AsGe₅Nb₃(201̄) surface (C2, monoclinic) by r2SCAN+rVV10 => work function φ 4.5 eV
Zn4ScTe6 (C2/m), (001) surface by r2SCAN+rVV10 => surface formation energy 0.3 J/m^2
SiTe₃Y₄ (P2/c, monoclinic) by DFT-r2SCAN => incompressibility 62 GPa
NiAs-type PbPt(101̄0) surface by DFT-r2SCAN (remark: on (10−10), with the saddle 0.02 eV below the gas) => r2SCAN activation energy for H₂S dissociation from the gas phase 0.00 eV
ordered Cs₀.₅Li₀.₅Sn (P6₃/mmc, hexagonal) by r2SCAN+rVV10 => ρ 4.21 g/cm³, energy above the convex hull of competing phases 31 meV per atom, atomization energy per atom 2.71 eV per atom
N₃RbZr₂ (I4/mmm, tetragonal) by r2SCANh => net magnetization 0.0 μB/atom
Ge₂I₂₄Mn₁₃(011̄1) surface (P3̄, trigonal) by r2SCAN+U+rVV10 (remark: perhaps lowered by a distortion) => surface formation energy 0.2 J/m^2
NaCa13Cm(O2)15 (I4) by DFT-r2SCAN => volume per atom 12 Å3/atom
C₂SbTi₃ (P3̄m1, trigonal) by DFT-r2SCAN => incompressibility 163 GPa
TaW2C (P4/nmm) by DFT-r2SCAN => ρ 16.99 g/cm³, energy above the convex hull of competing phases 59 meV per atom, atomization energy per atom 8.16 eV per atom, Fermi-level density of states 0.48 per eV per atom
Ge₂La₄Na₂Te₃ (P3̄m1, trigonal) by DFT-r2SCAN => ρ 5.28 g/cm³, energy above the convex hull of competing phases 43 meV per atom, atomization energy per atom 4.30 eV per atom
LiORb(001) surface (I4₁/acd, tetragonal) by HSE06, as a correction to r2SCAN => E_vac − EC (HSE06) -1.55 eV, HSE06 E_vac − E_VBM at the most stable surface 2.18 eV
Ag₂Hf₂N (P3̄m1, trigonal) by DFT-r2SCAN => ρ 11.77 g/cm³, energy above the convex hull of competing phases 125 meV per atom, atomization energy per atom 5.35 eV per atom, Fermi-level density of states 0.82 per eV per atom
As₄C₁₂F₃₁IN₁₂(012) surface (P1, triclinic) by r2SCAN+rVV10 => surface formation energy 0.1 J/m^2
In₂OY₆ (Fm3̄m, cubic) by DFT-r2SCAN => incompressibility 65 GPa
MnGa2AlO6 (P-1), (100) surface, slab: large by the study of adsorption in HSE06 (starting from r2SCAN's structures) => E_ads of OH (HSE06) 1.38 eV